Within DFT (PBEsol), rutile iridium dioxide (-2.25% biaxial strain in (100), no Poisson relaxation) is found to have a mean nearest-neighbour distance of 1.923 Å, a shortest Ir–neighbor distance in the first coordination shell of 1.923 Å and a distance from Ir to its farthest first-shell neighbor of 1.956 Å.
Within DFT (PBEsol), RuCuAl (space group I4mm) (using the NiCuAl cell parameters) is found to have a mean nearest-neighbour distance of 2.453 Å and an average distance from the Ru site to its 14 nearest neighbors of 2.648 Å.
Within DFT (PBEsol), fluorite-type CoSi2 (space group Fm-3m) (-3% uniaxial strain along [001], other dimensions held) is found to have a mean nearest-neighbour distance of 2.277 Å, a shortest Si–neighbor distance in the first coordination shell of 2.277 Å and a distance from Si to its farthest first-shell neighbor of 2.277 Å.
Within DFT (PBEsol), CuAl (space group Pmmn) (on the lattice of AgAl) is found to have a mean nearest-neighbour distance of 2.663 Å and an average distance from the Cu site to its 12 nearest neighbors of 2.835 Å.
In2GaAsSb2 (space group I-4m2) (on the lattice of In2AlAsSb2) was studied in DFT (r2SCAN), where its mean nearest-neighbour distance equals 2.677 Å and its average distance from the Ga site to its 4 nearest neighbors equals 2.679 Å.
Within DFT (PBEsol), CsCl-type RuGa (using the RuAl cell parameters) is found to have a mean nearest-neighbour distance of 2.577 Å and an average distance from the Ga site to its 8 nearest neighbors of 2.577 Å.
zinc-blende aluminium phosphide (-4.5% biaxial strain in (001), no Poisson relaxation) was studied in DFT (PBEsol), where its mean nearest-neighbour distance equals 2.297 Å, its shortest Al–neighbor distance in the first coordination shell equals 2.297 Å and its distance from Al to its farthest first-shell neighbor equals 2.297 Å.
LaIrSi3 (space group I4mm) (+2% biaxial strain in the (001) plane, other dimensions held) was studied in DFT (PBEsol), where its mean nearest-neighbour distance equals 2.550 Å, its shortest Si–neighbor distance in the first coordination shell equals 2.381 Å and its distance from Si to its farthest first-shell neighbor equals 2.632 Å.
Within DFT (PBEsol), Hf2NbC2N (space group I4mm) (using the Hf2ZrC2N cell parameters) is found to have a mean nearest-neighbour distance of 2.270 Å and an average distance from the Nb site to its 6 nearest neighbors of 2.295 Å.
MgZnSe2 (space group R-3m) (+2% biaxial strain in (0001), no Poisson relaxation) was studied in DFT (PBEsol), where its mean nearest-neighbour distance equals 2.700 Å, its shortest Mg–neighbor distance in the first coordination shell equals 2.758 Å and its distance from Mg to its farthest first-shell neighbor equals 2.758 Å.
Within DFT (PBEsol), scandium monoselenide (space group P63/mmc) (using the ScTe cell parameters) is found to have a mean nearest-neighbour distance of 2.908 Å and an average distance from the Se site to its 6 nearest neighbors of 2.908 Å.
Within DFT (PBEsol), antifluorite lithium selenide (+2% biaxial strain in (111), no Poisson relaxation) is found to have a mean nearest-neighbour distance of 2.584 Å, a shortest Li–neighbor distance in the first coordination shell of 2.584 Å and a distance from Li to its farthest first-shell neighbor of 2.618 Å.